Compound	Symmetry	Case	Method	Remark	Result	experimental value
AuPt₂Zn	I-4m2	-	PBEsol	-	DOS within ~0.2 eV of E_F 0.584 states/eV per atom; avg. Fermi velocity v_F 4.249 10⁵ m/s; arithmetic mean of the Voigt and Reuss shear moduli 42.90 GPa; Young's modulus (Voigt–Reuss–Hill average) 120.5 GPa; single-crystal elastic constant C11 237.1 GPa; single-crystal elastic constant C12 199.8 GPa	-
HfMo₃N₄	I4/mmm	-	LDA	doubtful: it includes the strain energy of another functional's geometry	ΔH_f -0.9 eV/atom	-
Ga₂Al₂AsP₃	P3m1	-	r²SCAN+SOC	-	ΔH_f -0.6 eV/atom	-
TiZr₄	R-3m	-	PBEsol	-	DOS within ~0.2 eV of E_F 1.822 states/eV per atom; single-crystal elastic constant C11 122.9 GPa; single-crystal elastic constant C12 88.11 GPa; single-crystal elastic constant C13 77.04 GPa; single-crystal elastic constant C33 132.1 GPa; single-crystal elastic constant C44 7.42 GPa	-
CuInS₂	P3m1	-	PET-OMat-S+D3(BJ) (machine-learned potential)	-	mean κ_lat (T = 300 K) 4.859 W/(m K); 300 K lattice thermal conductivity (LTC) transverse to the c axis 5.981 W/(m K); c-axis κ_lat at 300 K 2.614 W/(m K); direction-averaged lattice contribution to the thermal conductivity at 300 K with every element isotopically pure 4.889 W/(m K)	CuInS2 (chalcopyrite, I-42d): thermal conductivity 0.037 W/(cm K)
InGaAl₃Sb₅	R3m	-	r²SCAN	-	volume per atom 30 A^3/atom	-
CsO₃	P2₁	with the lattice vectors of RbO₃	PBEsol	-	lowest zone-centre optic mode frequency (negative when imaginary) -122.8 cm⁻¹	-
Cd₄ZnSTe₄	R3m	under biaxial strain of -0.5% in the (11-20) plane	Stillinger-Weber (force field)	-	lowest zone-centre optic mode frequency (negative when imaginary) 31.44 cm⁻¹	-